Computed values

| formula | case | method | remark | result |
|---|---|---|---|---|
| bare HfN(100) slab | recoil ejection of Hf from the surface, Hf recoil perpendicular to and away from the surface, site 0.14 Å below the outermost atom, 5 Hf–N surface bonds, cell area 0.82 nm², 0 K | PBEsol on r2SCAN geometries | not checked against measurements | frozen-geometry removal energy E$_{rem}$ of neutral Hf 10.74 eV |
| a single Mo adatom on Al(111) with Sn in a quarter of its top layer | - | r2SCAN+rVV10 | this method missed its lab check on metal adatoms; the adatom is metastable, as it's lower once it enters or rearranges the surface; the adatom is partly embedded, or the surface buckles under it; the added element's arrangement is assumed | adsorption energy relative to the free atom (negative = bound) -4.125 eV |